Simulation summary

DFT (r2SCAN) gives the (0001) surface plane of Ti5Al2C2N (R-3m) a surface energy of 2.25 J/m².
DFT (r2SCAN) predicts that the (201) surface of Sc2AgGe2 (P4/mbm) has a surface energy of 1.10 J/m².
r2SCAN+rVV10 predicts that the (100) surface plane of WTeSe (C2/m) has a surface energy of 0.17 J/m².
r2SCAN+rVV10 predicts that the (01-12) surface plane of Cs3Tb2Br9 (R-3c) has a surface energy of 0.16 J/m².
DFT (r2SCAN) predicts that the (10-10) surface plane of Mo2Zn9Ga3 (P-3m1) has a surface energy of 1.38 J/m².
DFT (r2SCAN) predicts that the (100) surface of TaSn (P213) has a surface energy of 1.42 J/m².
DFT (r2SCAN) gives the (021) surface plane of Ba2SiO4 (Pnma) a surface energy of 0.60 J/m².
DFT (r2SCAN) predicts that the (111) surface plane of Sr2V3O9 (Cc) (remark: may be polar) has a surface energy of 0.72 J/m².
r2SCAN+rVV10 gives the (102) surface of Ga4Sb3As (I-42m) a surface energy of 0.71 J/m².
DFT (r2SCAN) gives the (132) surface of MgCd4Te5 (I-4) a surface energy of 0.29 J/m².
r2SCAN+D4 predicts that the (001) surface of Bi2OSe2 (P4/nmm) has a surface energy of 0.25 J/m².
DFT (r2SCAN) predicts that the (10-10) surface plane of LaNi2Al3 (P6/mmm) (nonmagnetic calculation) has a surface energy of 1.33 J/m².
DFT (r2SCAN) predicts that the (100) surface of TiSnO4 (Cmmm) has a surface energy of 1.32 J/m².
DFT (r2SCAN) gives the (101) surface plane of Y2CuS (Cmcm) a surface energy of 0.98 J/m².
DFT (r2SCAN) gives the (0001) surface plane of Pt2HgPo3 (P-3m1) a surface energy of 0.19 J/m².
DFT (r2SCAN) predicts that the (110) surface plane of CuHg2InSe4 (I-42m) has a surface energy of 0.30 J/m².
DFT (r2SCAN) gives the (110) surface plane of Ti8MnCu3 (P4/mmm) a surface energy of 1.92 J/m².
DFT (r2SCAN) gives the (210) surface plane of ZrCo4Al (F-43m) a surface energy of 2.34 J/m².
r2SCAN+rVV10 gives the (10-2) surface of TiS3 (P21/m) a surface energy of 0.36 J/m².
DFT (r2SCAN) gives the (20-1) surface plane of Ba4ZnSn11O16 (Pm) a surface energy of 0.42 J/m².
DFT (r2SCAN) predicts that the (21-30) surface plane of Zr2Ni3Si (P63/mmc) (nonmagnetic calculation) has a surface energy of 2.22 J/m².
r2SCAN+rVV10 predicts that the (103) surface of AgCuCdSiTe4 (I-4) (remark: may be polar) has a surface energy of 0.50 J/m².
r2SCAN+rVV10 predicts that the (221) surface plane of RbSn3Te4 (Cmmm) has a surface energy of 0.25 J/m².
r2SCAN+rVV10 gives the (120) surface plane of orthorhombic LiGaSe2 a surface energy of 0.53 J/m².
r2SCAN+rVV10 gives the (100) surface plane of Li3Ba2NbN4 (C2/c) a surface energy of 0.90 J/m².
DFT (r2SCAN) gives the (107) surface of Ta3W4 (I4/mmm) a surface energy of 3.15 J/m².
DFT (r2SCAN) predicts that the (22-1) surface plane of Cs3BAs2 (C2/c) has a surface energy of 0.19 J/m².
DFT (r2SCAN) predicts that the (120) surface plane of ZrBe8Sn7As12P4 (P1) (remark: may be polar) has a surface energy of 0.93 J/m².
DFT (r2SCAN) gives the (110) surface plane of Mn2Al2Ge (C2/m) a surface energy of 1.29 J/m².
DFT (r2SCAN) gives the (010) surface plane of Hf2Ni3Rh3 (Pmmm) a surface energy of 2.47 J/m².
DFT (r2SCAN) gives the (100) surface of Zr4PTe5 (C2/m) a surface energy of 0.24 J/m².
DFT (r2SCAN) gives the (2-1-16) surface of akimotoite (MgSiO3) (R-3) a surface energy of 1.34 J/m².